{"compound": "Sr5In2Sn", "space_group": "I4/mcm", "method": "r²SCAN", "5p-projected electron count per Sn site in the occupied bands": 4.3, "centroid of the occupied Sn 5p PDOS (E_F = 0) [eV]": -1.23}
{"compound": "NbCoIrAl", "space_group": "F-43m, cubic", "method": "r²SCAN", "interband part of Im ε(ω) at a photon energy of 3 eV": 32, "interband part of Im ε(ω) at a photon energy of 5 eV": 13}
{"compound": "Sc4Co2Ru", "space_group": "R-3m", "method": "r²SCAN", "average QTAIM atomic volume of Sc [Å³]": 12.1, "average QTAIM atomic volume of Co [Å³]": 25.2, "average QTAIM atomic volume of Ru [Å³]": 23.3}
{"compound": "GaHfMoO6", "space_group": "P42nm", "method": "r2SCAN+U", "splitting between the top valence band and the next same-spin band [eV]": 0.66}
{"compound": "BaPd4In6", "space_group": "P-6m2, hexagonal", "method": "r²SCAN", "plasma frequency ω_p [eV]": 4.81, "Fermi velocity v_F (rms) [×10⁵ m/s]": 7.68, "resistivity–mean free path product (ρλ) [×10⁻¹⁶ Ω m²]": 17.3, "min. plasma freq. [eV]": 3.82, "maximum Drude plasma frequency [eV]": 6.33, "best-axis ρλ [×10⁻¹⁶ Ω m²]": 10.7}
{"compound": "ordered Cs0.5K1.5TlCl3", "space_group": "C2/m, monoclinic", "method": "r2SCAN+rVV10", "V_zz(Cs) [×10²¹ V/m²]": -3.88, "asymmetry parameter η of the Cs EFG tensor": 0.87, "Cs NQCC (absolute value) [MHz]": 0.322, "highest-frequency Cs NQR line [MHz]": 0.063, "V_zz(Tl) [×10²¹ V/m²]": -2.18, "asymmetry parameter η of the Tl EFG tensor": 0.18}
{"compound": "ordered Na1.5Li0.5SnO3", "space_group": "C2/m, monoclinic", "method": "r²SCAN", "Li–O nearest-neighbor distance [Å]": 2.05, "Sn–O nearest-neighbor distance [Å]": 2.07, "Na–O nearest-neighbor distance [Å]": 2.32}
{"compound": "SrAl2Sn2", "space_group": "I4/mmm, tetragonal", "method": "HSE06", "theoretical E_gap [eV]": 0.00}
{"compound": "BaCuCo2F8", "space_group": "P-1", "method": "r2SCAN+U", "shear modulus [GPa]": 20.0, "Young's modulus (Y) [GPa]": 51.9, "Poisson's ratio": 0.30, "ρ_calc [g/cm^3]": 4.48, "bulk modulus B [GPa]": 38.0, "universal anisotropy factor A_U": 1.3}
{"compound": "RbK2AgO", "space_group": "P4/mmm, tetragonal", "method": "r2SCAN+rVV10", "electron band mass [m_0]": 0.39}
{"compound": "La2GaSb4", "space_group": "P-4m2, tetragonal", "method": "r2SCAN+rVV10", "Fermi-level density of states [per eV per atom]": 0.27}
{"compound": "Rb2PbO3", "space_group": "Cmc21, orthorhombic", "method": "r²SCAN", "bulk modulus [GPa]": 44}